Computed values

anatase TiO2, substitutional copper impurity at the titanium site, charge -1, spin 1, about D2d symmetry, nucleus: O with 2 Ti at 1.90 to 1.91 Å and 1 Cu at 1.99 Å, 1.99 Å from the atom with the most spin, mean of 2 alike
functional: PBEsol on HSE06 geometries
¹⁷O Fermi contact term: -21.0 MHz
anisotropic ¹⁷O hyperfine coupling constant b (A∥ = a + 2b): -14.1 MHz
¹⁷O quadrupolar coupling constant C_Q: 2.86 MHz
spin density integrated over the atom's Voronoi cell: 0.180 electrons

α-Al2O3 in R-3c, No. 167, substitutional copper impurity at the aluminum site, charge 0, spin 1, about C3 symmetry, nucleus: O with 4 Al at 1.85 to 1.98 Å, 4.18 Å from the atom with the most spin, mean of 3 alike
functional: PBEsol on HSE06 geometries
¹⁷O Fermi contact term: -1.90 MHz
anisotropic ¹⁷O hyperfine coupling constant b (A∥ = a + 2b): -1.16 MHz
¹⁷O quadrupolar coupling constant C_Q: 2.22 MHz
spin density integrated over the atom's Voronoi cell: 0.013 electrons